First-principles data

Na₂SnCPO₇ [P2₁/m, No. 11] by DFT-PBEsol -> P-site bond length averaged over the 4 nearest neighbours 1.555 Å
rutile SnO2 [P42/mnm] by SevenNet-0 (machine-learned potential) -> incompressibility 168 GPa [measured: bulk modulus 203 GPa (rutile)]
Sn₂CGe [R3m, No. 160], [11̄00] axis strained uniaxially by -1% by DFT-PBEsol -> volume per atom 21.7 Å3/atom
GeBi₂Te₄, 2D slab, +1% in-plane biaxial strain by hybrid DFT (HSE06) (remark: doubtful) -> ionization energy 4.85 eV
RbCuTiN₂ [P4̄m2, No. 115] by PET-OMat-S (machine-learned potential) (remark: without LO-TO splitting) -> highest phonon wavenumber at q = 0 (without LO–TO splitting) 517 cm⁻¹
Cs₂AgCuO₂ [C2/m, No. 12] by DFT-PBEsol -> vt (polycrystal) 1.109 km s⁻¹, θD from the mean sound velocity 123.8 K
HfZrNbGeO8 [I-4] by DFT-PBEsol -> ΔEf -2.88 eV atom⁻¹
SnS₂ [Ibam, No. 72] by r²SCAN+rVV10 -> volume per atom 28.9 Å3/atom
Cd₃SSe₂ [P3̄m1, No. 164] by DFT-PBEsol -> volume per atom 21.5 Å3/atom
InAlPAs [P3m1, No. 156], (0001) biaxial strain, ε = -1% by DFT-PBEsol (remark: doubtful) -> εs 12.4
TaAs₂ [I4/mmm, No. 139] by DFT-PBE -> bulk resistivity × MFP, basal plane 7.473 10⁻¹⁶ Ω m², ρλ product along [001] 7.912 10⁻¹⁶ Ω m²
PbGeSi₄N₈ [I4̄, No. 82] by DFT-PBE -> electron effective mass m* 0.36 m_0